First-principles data

We ran r²SCAN on CaMg9Au3 (C2/m, No. 12) and found that its CIELAB lightness L* is 89, its CIELAB a* is 0.00, its b* coordinate in CIELAB colour space is 4 and its C* (CIELAB color) is 4. When Ti2CrNiRh2Al2 (P-4m2, No. 115) is calculated with r²SCAN, the mean Bader effective charge Q_B of Ti is 1.38 e, the mean Bader effective charge Q_B of Cr is -0.10 e, the mean Bader effective charge Q_B of Ni is -0.94 e, the mean Bader effective charge Q_B of Rh is -2.39 e and the mean Bader effective charge Q_B of Al is 1.53 e. When LaAgZnAs2 (P3m1, No. 156) is calculated with r²SCAN, the VBM-referenced center of mass of the occupied Zn 3d partial DOS is -7.62 eV, the As 4s electron count per atom (filled states) is 1.6, the VBM-referenced center of mass of the occupied As 4s partial DOS is -11.09 eV, the As 4p electron count per atom (filled states) is 4.2 and the VBM-referenced center of mass of the occupied As 4p partial DOS is -2.85 eV. When CsBa2Mn2H11 (I4/mmm, No. 139) is calculated with r²SCAN, the Drude plasma energy ħΩ_p is 0.71 eV, the rms electron group velocity at E_F is 2.05 ×10⁵ m/s, the product of resistivity and mean free path is 212 ×10⁻¹⁶ Ω m², the plasma frequency along the direction where it is lowest is 0.68 eV, the ω_p,max is 0.73 eV and the ρ_0λ along the best axis is 199 ×10⁻¹⁶ Ω m². When La2Ti2O5Se2 (C2/m, No. 12) is calculated with r2SCAN shifted to the HSE06 gap, the calculated absorption edge offset above E_g is 0.37 eV, the energy at which direct absorption first reaches 10 per micrometre is 3.23 eV, the α_dir(589 nm) is 1.1 per μm and the ideal PCE at 0.5 μm absorber thickness (direct transitions only) is 18.7 %. When PtCuAgIn (F-43m, No. 216) is calculated with r²SCAN, the Fermi-level density of states is 0.31 per eV per atom. When CeY2In3Te6 (C2/m, No. 12) is calculated with r2SCAN+rVV10, the In 5p electron count per atom (filled states) is 1.1, the Te 5s electron count per atom (filled states) is 1.7, the VBM-referenced center of mass of the occupied Te 5s partial DOS is -11.79 eV, the Te 5p electron count per atom (filled states) is 4.5 and the VBM-referenced center of mass of the occupied Te 5p partial DOS is -3.34 eV. We ran r²SCAN on DyMo2SbO9 (C2/c, No. 15) and found that its hole eff. mass (18° from a) is 6.5 m₀, its hole mass 18° off the ab-plane normal is 17 m₀ and its hole mass along the b-axis is 50 m₀.